Calculated properties

Q: What does GGA-PBEsol give for BaSr3Hg4In4 in Pm (using the BaSr3Zn4In4 cell parameters) (remark: without LO-TO splitting)?
A: The highest Γ-point phonon frequency is 164 cm-1.

Q: What does MACE-MPA-0 (machine-learned potential) give for RuCoNiAl3 in P4mm (remark: without LO-TO splitting)?
A: The highest Γ-point phonon frequency is 341 cm-1.

Task: estimate the rVV10 result for TaPt2S3Se3 in P3m1 (-2.4% strain along the [1-100] axis, no transverse cell relaxation) (remark: without LO-TO splitting).
Answer: highest Γ-point phonon frequency 320 cm-1

Q: What does r²SCAN give for NaCaAt3 in P63/mmc (at 1 GPa) (remark: without LO-TO splitting)?
A: The highest Γ-point phonon frequency is 246 cm-1.